First-principles data

[HSE06] Co2NiAl3 (C2/m): heat of formation = -0.25 eV atom⁻¹
[r2SCAN] PbGe3 (Cmcm), lattice parameters set to SnGe3 values: mean nearest-neighbour (NN) spacing = 2.479 Å, mean distance d_avg of the 4 nearest atoms from the Pb site = 2.670 Å
[HISS] Ba4Zr3O10 (I4/mmm): volume per atom = 15.5 Å^3/atom
[LDA] Mg3HgSe4 (P-43m): elastic constant C44 = 22.48 GPa, isotropic Poisson ratio (VRH) = 0.367, v_L (polycrystal) = 3.919 km s⁻¹, transverse acoustic velocity v_T in polycrystalline form = 1.798 km s⁻¹, Debye temperature from elastic constants = 203.8 K
[PBEsol] ordered PbS0.75Se0.25 (R3m) (remark: doubtful: the cells may differ in a second way, such as a distortion that only some of them made, so their differences needn't come from the stated change): volume per atom = 28.1 Å^3/atom
[PBEsol] AgSb (P21/m): intrinsic resistivity at 300 K = 19.7 μΩ·cm
[PBEsol] ZnInAlS4 (I-4): volume per atom = 21.7 Å^3/atom
[PBEsol] Sc6Ga2N (Fm-3m): wavenumber of the lowest-lying optical phonon at the Brillouin zone centre (negative if imaginary) = 84.72 cm^-1, λ_ep = 0.275, average distance an electron travels between collisions at 300 K = 4.907 nm